Relaxed structures from a DFT study of N on O's site next to N on O's site in MgO (Fm-3m)

They can include metastable forms, forms that only their symmetry keeps from distorting, and reference structures, such as a clean host or a free molecule. Many lattices were held, and may come from another functional. Learned potentials proposed many of the starting structures, and made any amorphous part.

A supercell with the defect (80 Mg, 2 N and 78 O atoms, charge +2, net moment 2 μB), relaxed in HSE06:
160
Lattice="4.2038 8.4076 -8.4076 8.4076 8.4076 4.2038 8.4076 -8.4076 4.2038" pbc="T T T"
O 8.406 4.204 -6.275
Mg 4.218 6.303 -6.315
O 6.319 6.296 -6.321
Mg 8.407 6.318 -6.285
Mg 6.305 8.393 -6.312
O 8.395 8.415 -6.302
Mg 8.389 10.517 -6.29
O 8.402 2.098 -4.203
Mg 10.503 2.086 -4.212
O 2.127 4.204 -4.193
Mg 4.215 4.204 -4.2
O 6.301 4.204 -4.206
Mg 8.385 4.204 -4.21
O 10.498 4.204 -4.22
O 4.208 6.302 -4.212
Mg 6.303 6.301 -4.202
O 8.402 6.31 -4.203
Mg 10.503 6.321 -4.211
O 6.301 8.396 -4.202
Mg 8.404 8.402 -4.199
O 10.502 8.425 -4.205
Mg 10.53 10.504 -4.199
O 8.359 10.561 -4.184
O 10.543 12.612 -4.199
Mg 14.692 4.204 -2.257
Mg 10.422 4.204 -2.19
O 12.603 4.204 -2.186
Mg 6.32 0.029 -2.082
O 8.416 0.008 -2.101
Mg 10.512 -0.003 -2.109
O 12.618 -0.014 -2.121
O 2.108 2.098 -2.104
Mg 4.207 2.107 -2.105
O 6.302 2.105 -2.095
Mg 8.395 2.098 -2.106
O 10.501 2.11 -2.115
Mg 12.6 2.061 -2.138
O 14.695 2.15 -2.06
O 4.209 4.204 -2.101
Mg 6.295 4.204 -2.107
O 8.382 4.204 -2.114
O 6.302 6.303 -2.095
Mg 8.395 6.309 -2.106
O 10.501 6.297 -2.115
Mg 12.6 6.347 -2.138
O 14.695 6.258 -2.06
Mg 16.797 6.298 -2.087
Mg 6.321 8.379 -2.081
O 8.416 8.4 -2.101
Mg 10.511 8.41 -2.109
O 12.618 8.421 -2.121
Mg 14.712 8.422 -2.108
O 16.802 8.401 -2.098
Mg 8.44 10.472 -2.086
O 10.521 10.509 -2.107
Mg 12.625 10.513 -2.112
O 14.726 10.519 -2.117
Mg 16.815 10.498 -2.081
Mg 10.556 12.611 -2.08
O 12.633 12.611 -2.115
Mg 14.71 12.611 -2.088
O 16.754 4.204 -2.039
Mg 12.311 4.203 -0.302
Mg 6.317 -2.061 0.035
O 8.416 -2.11 0.012
Mg 10.523 -2.099 0.003
O 2.115 -0.007 -0.005
Mg 4.205 0.014 0.005
O 6.3 0.014 0.018
Mg 8.406 0.002 0.006
O 10.502 -0.008 -0.002
Mg 12.597 -0.029 -0.021
Mg 14.675 2.013 0.037
Mg 2.103 2.089 -0.022
O 4.191 2.111 0.014
Mg 6.293 2.105 0.009
O 8.396 2.101 0.005
Mg 10.478 2.065 -0.017
O 12.568 2.063 -0.049
Mg 4.209 4.204 -0.015
O 6.285 4.204 0.012
Mg 8.362 4.204 -0.023
O 10.426 4.204 -0.017
Mg 16.968 4.204 0.028
Mg 6.293 6.303 0.008
O 8.396 6.306 0.005
Mg 10.478 6.343 -0.017
O 12.568 6.344 -0.049
O 16.767 6.254 0.02
Mg 18.938 6.311 0.005
Mg 14.675 6.395 0.036
Mg 8.406 8.405 0.006
O 10.502 8.416 -0.002
Mg 12.597 8.436 -0.021
O 14.708 8.419 0.002
Mg 16.811 8.413 0.005
O 18.909 8.391 -0.001
Mg 10.522 10.506 0.003
O 12.616 10.513 -0.008
Mg 14.711 10.515 0.002
N 14.104 4.204 0.61
N 13.186 4.203 1.526
Mg 6.319 -4.204 2.137
O 8.42 -4.204 2.117
Mg 10.533 -4.204 2.106
O 6.302 -2.088 2.11
Mg 8.414 -2.087 2.109
O 10.515 -2.098 2.1
Mg 12.615 -2.107 2.099
Mg 6.3 0.015 2.111
O 8.416 0.017 2.103
Mg 10.514 -0.005 2.097
O 12.617 -0.011 2.099
Mg 12.649 2.015 2.066
O 6.287 2.114 2.117
Mg 8.388 2.097 2.097
O 14.758 2.063 2.149
O 10.557 2.153 2.081
Mg 6.303 4.204 2.099
O 8.375 4.204 2.096
Mg 10.361 4.204 2.073
O 16.898 4.204 2.117
O 6.287 6.294 2.117
Mg 8.388 6.311 2.097
O 10.558 6.255 2.081
O 14.758 6.344 2.149
Mg 16.847 6.343 2.118
O 18.929 6.306 2.097
Mg 12.65 6.392 2.066
O 8.416 8.391 2.103
Mg 10.514 8.413 2.096
O 12.617 8.419 2.1
Mg 15.012 4.204 2.406
O 10.572 4.204 4.14
O 8.412 -6.319 4.196
Mg 8.394 -4.204 4.169
O 10.512 -4.204 4.171
O 8.411 -2.088 4.196
Mg 10.51 -2.089 4.181
O 12.599 -2.111 4.218
Mg 8.414 0.015 4.194
O 10.523 0.007 4.199
Mg 12.613 -0.014 4.209
O 14.707 -0.014 4.222
O 8.427 2.113 4.188
Mg 10.529 2.11 4.187
O 12.63 2.149 4.163
Mg 14.725 2.061 4.239
O 16.824 2.11 4.216
Mg 8.411 4.204 4.205
O 8.427 6.294 4.188
Mg 10.529 6.298 4.187
O 12.631 6.259 4.162
Mg 8.414 8.393 4.194
O 14.723 4.204 4.289
Mg 16.903 4.204 4.291
Mg 12.633 4.204 4.354
Mg 14.708 -0.015 6.315
O 14.71 2.088 6.314
Mg 16.822 2.086 6.313
